DFT results

Within PBE0-D3(BJ)/SMD//B3LYP-D4, the reaction of HF with SiH₂(OH)(SiH₃) in water to give SiHF(OH)(SiH₃) and H₂ (in pure water, 1 M undissociated molecules, continuum solvation only) (remark: checked against only a few measurements; the continuum hydrates HF too weakly) is found to have a change in Gibbs energy on reaction at 25 °C of -104.0 kJ mol⁻¹. Within PBEsol + Landauer transport, tungsten on the Al sublattice at the Σ3 (111)[1-10] symmetric tilt grain boundary in RuAl with the CsCl structure (GB solute coverage = 3.24 atoms nm⁻²) (remark: the same calculation in r2SCAN missed its lab check on pure metals' clean boundaries; the solute hardly binds there; the solute's site lies off the boundary plane; the functionals differ widely on the added resistance; may not be converged) is found to have an added area-specific resistance vs. the undoped boundary of -0.010 fΩ m², a RA product of 1.49 fΩ m², a mean electron reflection probability of 67.3 % and an area-normalised Landauer conductance, G/A of 0.4528 ×10¹⁵ S/m². rock salt ZnO with S on 4.17% of the anion sites (stress-free, Zn48O46S2 cell) was studied in r2SCAN+rVV10, where its effective coordination number of Zn equals 5.9, its average bond length lav of Zn equals 2.138 Å, its effective coordination number of O equals 5.9, its average bond length lav of O equals 2.133 Å, its effective coordination number of S equals 6.0 and its average bond length lav of S equals 2.314 Å. Within r2SCAN with semicore states, a Ga atom (bonded to 4 O at 1.85 to 1.90 Å) in non-crystalline Ga₂O₃ (defect-free, melt-quenched sample 5) (remark: such values missed their lab check; a learned potential made the glass) is found to have a NQCC C_Q for Ga-71 of -15.2 MHz.